First-principles data

[DFT-HSE06] FeTaO4 in C2/m: calculated min. direct gap = 3.96 eV, calculated energy gap including spin-orbit interaction = 3.83 eV
[DFT-HSE06] Cd4TeSe3 in Pmm2: calculated min. direct gap = 1.28 eV, calculated energy gap including spin-orbit interaction = 1.14 eV, calculated Eg^dir (with SOC) = 1.14 eV
[DFT-HSE06] RbF·H2O in Pnma: calculated min. direct gap = 7.50 eV, calculated energy gap including spin-orbit interaction = 7.50 eV
[DFT-HSE06] K3Rh2IrO6 in C2/m: calculated min. direct gap = 3.17 eV, calculated energy gap including spin-orbit interaction = 2.72 eV, calculated Eg^dir (with SOC) = 2.90 eV
[DFT-HSE06] SrAl2Te2Se2 in Cccm: calculated min. direct gap = 3.32 eV, calculated energy gap including spin-orbit interaction = 2.83 eV, calculated Eg^dir (with SOC) = 3.30 eV
[DFT-HSE06] Cs2CaTa2O7 in I4/mmm: calculated min. direct gap = 4.24 eV, calculated energy gap including spin-orbit interaction = 3.55 eV, calculated Eg^dir (with SOC) = 4.15 eV
[DFT-HSE06] C14H17N5OS2Zn in P-1: calculated min. direct gap = 3.24 eV, calculated energy gap including spin-orbit interaction = 3.24 eV
[DFT-HSE06] Li4Mn3Fe(BO3)4 in P1: calculated min. direct gap = 3.88 eV